Calculated properties

compound & symmetry & system & method & remark & ΔE_sub [eV] \\
\hline
GaAl3N4 & P3m1 & In substituting for Ga, 1 in 4 & revPBE & doubtful: it includes the strain energy of another functional's geometry & 1.97 \\
orthorhombic Hf2N4TiZr & Pmmm, orthorhombic & O replacing N (next to 4 Hf and 2 Ti), 1 in 16 & GGA-PBEsol & - & -1.25 \\
rhombohedral Al3As3B2P2 & R3m, rhombohedral & O replacing P (next to 1 B), 1 in 6 & GGA-PBE & - & -1.53 \\
trigonal CoNi2Si6 & P-3m1, trigonal & Au replacing Co, 1 in 4 & GGA-PBE & doubtful & 2.90 \\
trigonal CHfNZr & P3m1, trigonal & Ti replacing Hf, 1 in 9 & GGA-PBEsol & - & 0.57 \\
orthorhombic Ag6SiZn & Pmm2, orthorhombic & Li replacing Zn, 1 in 4 & r2SCAN meta-GGA & - & -0.93 \\
orthorhombic Al2CuIr & Cmme, orthorhombic & In replacing Al (12-fold site), under +1.2% of biaxial strain in the (010) plane (on the ordered crystal's own axes), 1 in 16 & GGA-PBE & doubtful: it includes the strain energy of another functional's geometry & 2.00 \\
rhombohedral Al4C3 & R-3m, rhombohedral & N replacing C (5-fold site), 1 in 12 & GGA-PBEsol & doubtful: it includes the strain energy of another functional's geometry & -1.68 \\
rhombohedral ordered InP0.25As0.75 & R3m, rhombohedral & Se replacing As (site 1 of 3), 1 in 12 & PET-OMat-S (machine-learned potential) & - & -0.54 \\
B2 AlCo & Pm-3m, cubic & Sn replacing Al, 1 in 16 & GGA-PBE & doubtful: it includes the strain energy of another functional's geometry & 2.28 \\
orthorhombic O6Pb2TiZr & Pmm2, orthorhombic & In replacing Pb, 1 in 8 & GGA-PBE & doubtful: it includes the strain energy of another functional's geometry & 1.01 \\
orthorhombic ordered Ge0.5Si0.5O2 & Cmmm, orthorhombic & Al replacing Si, 1 in 4 & PET-OMAD-S (machine-learned potential) & - & 1.12 \\
trigonal CuP3Si2 & P3m1, trigonal & As replacing P (next to 4 Si), 1 in 12 & GGA-PBE & - & 0.35 \\
tetragonal CaLa2S4 & I-42d, tetragonal & Y replacing Ca, 1 in 4 & SCAN & doubtful: it includes the strain energy of another functional's geometry & 0.57 \\
hexagonal CHf & P6_3/mmc, hexagonal & Al replacing Hf, 1 in 16 & DFT-LDA & doubtful: it includes the strain energy of another functional's geometry & 2.83 \\
rhombohedral AsGa4P2Sb & R3m, rhombohedral & Se replacing As, 1 in 4 & GGA-PBE & doubtful: it includes the strain energy of another functional's geometry & 0.10 \\
Bi4Sb2Te9 & - & Ti replacing Sb in a sheet, 1 in 4 & PET-OMat-S+D3(BJ) (machine-learned potential) & - & -1.06 \\
trigonal S2Se2TaW & P3m1, trigonal & Bi replacing Ta (next to 3 S and 3 Se), 1 in 6 & optB88-vdW & doubtful: it includes the strain energy of another functional's geometry & 4.91 \\
rhombohedral Al2LaO6Y & R32, rhombohedral & Cd replacing Al, 1 in 8 & GGA-PBEsol & - & 8.17 \\
trigonal Al2Ge2Y & P-3m1, trigonal & Si replacing Ge, 1 in 12 & PET-OMAD-S (machine-learned potential) & - & 0.12 \\
Hf3Nb5N8 & Pmm2 & C substituting for N (site 2 of 4), 1 in 16 & MACE-MPA-0 (machine-learned potential) & - & 1.71 \\
CuPt-type In0.5Ga0.5As & - & Ge replacing In, 1 in 7 & GGA-PBE & - & 0.79 \\
D022 Al3Nb & - & Zn replacing Al (site 2 of 2), 1 in 27 & r2SCAN meta-GGA & doubtful: it includes the strain energy of another functional's geometry & 0.53 \\
hexagonal ordered Cd0.5Zn0.5Se & P6_3mc, hexagonal & Br replacing Se (next to 1 Cd and 3 Zn), under -1.5% of biaxial strain in the (0001) plane (on the ordered crystal's own axes), 1 in 16 & r2SCAN meta-GGA & doubtful: it includes the strain energy of another functional's geometry & 1.34 \\
Mn4Al11 & P-1 & Ge substituting for Al (site 3 of 6), 1 in 22 & RPBE & doubtful: it includes the strain energy of another functional's geometry & 0.43 \\
ZrSiC2 & R3m & Ga substituting for Si, 1 in 7 & GGA-PBEsol & - & 1.60 \\
trigonal Al2C2Hf3W & P3m1, trigonal & P replacing C (next to 3 Hf and 3 W), 1 in 8 & r2SCAN+rVV10 & doubtful: it includes the strain energy of another functional's geometry & 0.99 \\
trigonal HfN3TiZr & P3m1, trigonal & Mn replacing Ti, 1 in 4 & MACE-MPA-0 (machine-learned potential) & - & 3.17 \\
NTi & - & O replacing N, 1 in 16 & WC & doubtful: it includes the strain energy of another functional's geometry & -1.37 \\
rhombohedral BiFeO3 & R3c, rhombohedral & Pb replacing Bi, 1 in 6 & GGA-PBE & - & 0.76 \\
tetragonal Cu4KS3 & P4/mmm, tetragonal & Se replacing S (8-fold site), 1 in 12 & vdW-DF-cx & doubtful: it includes the strain energy of another functional's geometry & 0.57 \\
cubic C3Hf4N & Pm-3m, cubic & Ti replacing Hf (next to 4 C and 2 N), 1 in 16 & PET-OMat-S (machine-learned potential) & - & 0.59 \\